DFT results

## KZnP (P63/mmc), (11-20) surface, 6.1 Å film
rVV10 results
γ$_{surf}$: 0.67 J/m^2

## Ti$_{2}$RhSi$_{2}$ (100) surface (C2/m), 8.6-Å-thick slab
DFT (PBEsol) results
γ$_{surf}$: 2.33 J/m^2

## Sc$_{4}$HfAl$_{2}$ (0001) surface (R-3m), 7.3-Å-thick slab
DFT (r2SCAN) results
γ$_{surf}$: 1.28 J/m^2

## Ca$_{6}$Mg$_{2}$N (111) surface (Fm-3m), 5.9-Å-thick slab
hybrid DFT (HSE06) results
remark: doubtful: it includes the strain energy of another functional's geometry
γ$_{surf}$: 0.57 J/m^2

## YPtAu$_{2}$ (100) surface (I4/mmm), 6.1-Å-thick slab
DFT (PBEsol) results
γ$_{surf}$: 1.60 J/m^2

## Zr$_{2}$TiSi$_{2}$ (100) surface (P4/mbm), 13.6-Å-thick slab
GAM results
remark: doubtful: it includes the strain energy of another functional's geometry
γ$_{surf}$: 2.79 J/m^2

## epsilon-FeSi-type NiSi (001) surface, 8.9-Å-thick slab
DFT (r2SCAN) results
γ$_{surf}$: 0.92 J/m^2

## rutile CrO$_{2}$ (100) surface (P4$_{2}$/mnm), 4.4-Å-thick slab
rev-vdW-DF2+U results
remark: doubtful: it includes the strain energy of another functional's geometry
γ$_{surf}$: 1.44 J/m^2

## Y3NiIn2Ga3 (P-62m), (10-10) surface, 12.3 Å film
hybrid DFT (HSE06) results
remark: doubtful: it includes the strain energy of another functional's geometry
γ$_{surf}$: 1.00 J/m^2

## BaSrMgPd (11-20) surface (R3m), 6.9-Å-thick slab
hybrid DFT (HSE06) results
remark: doubtful: it includes the strain energy of another functional's geometry
γ$_{surf}$: 0.49 J/m^2

## Y4Zn3Al (R-3m), (10-10) surface, 4.3 Å film
DFT (LDA) results
remark: doubtful: it includes the strain energy of another functional's geometry
γ$_{surf}$: 1.52 J/m^2

## LaCoO$_{3}$ (100) surface (Pnma), 5.3-Å-thick slab
hybrid DFT (HSE06) results
remark: doubtful: it includes the strain energy of another functional's geometry
γ$_{surf}$: 1.35 J/m^2

## Sc$_{2}$InN$_{3}$ (001) surface (P4/nmm), 13.6-Å-thick slab
PET-OMat-S (machine-learned potential) results
γ$_{surf}$: 0.60 J/m^2

## ZrNbGa (100) surface (P4/nmm), 5.7-Å-thick slab
hybrid DFT (HSE06) results
remark: doubtful: it includes the strain energy of another functional's geometry
γ$_{surf}$: 2.32 J/m^2

## ScRh3 (Pm-3m), (311) surface, 7.0 Å film
PET-OMAD-S (machine-learned potential) results
γ$_{surf}$: 2.21 J/m^2

## Hf$_{2}$TiRh$_{3}$ (110) surface (P4/mmm), 8.7-Å-thick slab
optB88-vdW results
remark: doubtful: it includes the strain energy of another functional's geometry
γ$_{surf}$: 1.82 J/m^2

## CoNi$_{2}$Cu (100) surface (I4/mmm), 3.5-Å-thick slab
DFT (LDA) results
γ$_{surf}$: 2.89 J/m^2

## PtFeO2 (R-3m), (11-20) surface, 4.2 Å film
MACE-MPA-0 (machine-learned potential) results
γ$_{surf}$: 0.95 J/m^2

## Au2Al (Pnma), (100) surface, 6.8 Å film
DFT (r2SCAN) results
remark: doubtful: it includes the strain energy of another functional's geometry
γ$_{surf}$: 1.21 J/m^2

## hcp Au (11-20) surface (P6$_{3}$/mmc), 8.6-Å-thick slab
DFT (PBEsol) results
remark: doubtful
γ$_{surf}$: 1.10 J/m^2
observed: Au (Fm-3m): mean surface energy 1.35 J/m² (solid-vapor interface)

## Y$_{3}$CuO$_{6}$ (110) surface (P-1), 5.8-Å-thick slab
DFT (PBEsol) results
γ$_{surf}$: 0.93 J/m^2

## ZrTi$_{2}$Nb$_{6}$ (010) surface (C2/m), 9.2-Å-thick slab
DFT (PBEsol) results
γ$_{surf}$: 2.06 J/m^2

## Ca2Ni2GaC (Immm), (100) surface, 4.0 Å film
hybrid DFT (HSE06) results
remark: doubtful: it includes the strain energy of another functional's geometry
γ$_{surf}$: 1.29 J/m^2

## Ba$_{3}$Pd$_{2}$Ga$_{2}$ (100) surface (Immm), 4.3-Å-thick slab
hybrid DFT (HSE06) results
remark: doubtful: it includes the strain energy of another functional's geometry
γ$_{surf}$: 0.53 J/m^2

## Bi3AsTe3 (P21/m), (010) surface, 6.5 Å film
DFT (LDA) results
remark: doubtful: it includes the strain energy of another functional's geometry
γ$_{surf}$: 0.47 J/m^2

## K2MnH6(110) surface (No. 225), d_slab = 8.6 Å
DFT (LDA) results
remark: doubtful: it includes the strain energy of another functional's geometry
γ$_{surf}$: 0.27 J/m^2

## Ta$_{8}$Pd (100) surface (I4/mmm), 4.8-Å-thick slab
HISS results
remark: doubtful: it includes the strain energy of another functional's geometry
γ$_{surf}$: 3.37 J/m^2

## NiAs-type BaO (11-20) surface (P6$_{3}$/mmc), 15.0-Å-thick slab
DFT (r2SCAN) results
γ$_{surf}$: 0.69 J/m^2

## Pt$_{4}$AgCu$_{5}$ (101) surface (P4/mmm), 5.4-Å-thick slab
DFT (r2SCAN) results
γ$_{surf}$: 1.88 J/m^2

## Mo$_{8}$Cr (110) surface (I4/mmm), 13.1-Å-thick slab
hybrid DFT (HSE06) results
remark: doubtful: it includes the strain energy of another functional's geometry
γ$_{surf}$: 3.20 J/m^2

## CaHgSn (10-10) surface (P6$_{3}$mc), 16.6-Å-thick slab
HSE12s results
remark: doubtful: it includes the strain energy of another functional's geometry
γ$_{surf}$: 0.94 J/m^2

## KAgF$_{3}$ (100) surface (Pnma), 6.2-Å-thick slab
PET-MAD-S 1.6 (machine-learned potential) results
γ$_{surf}$: 0.28 J/m^2